| formula | symmetry | case | theory | atomic volume [A^3/atom] |
|---|---|---|---|---|
| FeLi₂Ge₂O₆ | Fdd2 | - | PBE+U | 12.9 |
| IrTaSi₂ | Pmn2₁ | - | PET-MAD-S 1.6 (machine-learned potential) | 14.3 |
| Al₂TiScO₆ | I-42m | at p = 5 GPa | CHGNet 0.3.0 (machine-learned potential) | 9.2 |
| NiPd₂PtSi₄ | Pm | +0.75% (001) biaxial strain | DFT-LDA | 13.9 |
| CuKH₃ | I4/mcm | - | DFT (PBEsol) | 11.1 |
| Ge₂BiSb₃Te₈ | C222 | - | optB88-vdW | 33.5 |
| PdNi2 | Immm | -1% biaxial strain in the (010) plane | DFT (PBEsol) | 11.8 |
| Sn₄InAu₃ | P-3m1 | -1.5% (11-20) biaxial strain | DFT (PBEsol) | 23.9 |
| Ti₃SrBa₂O₉ | Cmmm | -2% (001) biaxial strain | SevenNet-l3i5 (machine-learned potential) | 12.5 |
| V2HfTa2C5 | Immm | +1.6% biaxial strain in the (010) plane | PET-OMat-S (machine-learned potential) | 10.9 |
| SnHgCu₂O₄ | I-42m | - | DFT (PBEsol) | 13.7 |
| HfS₂ | P4₂/nmc | - | DFT (PBE) | 20.3 |